First-principles data

We ran EAM (force field) on Mo₅W₃ (space group Cmm2) and found that its cell volume per atom is 15.8 Å^3/atom.
We ran LAK on WTiN (space group Cm) and found that its N(E) within ~0.2 eV of E_F is 0.322 states/eV per atom.
When Si6GeC5 (space group P31m) is calculated with PBE, the calculated electronic band gap is 1.54 eV.
We ran LDA on hexagonal lanthanum trichloride (space group P6₃/m) (biaxial ε_∥ = -2.4%, (0001) plane) and found that its strain energy per atom is 4.589 meV per atom and its mean biaxial stress (tension positive) is -1.240 GPa.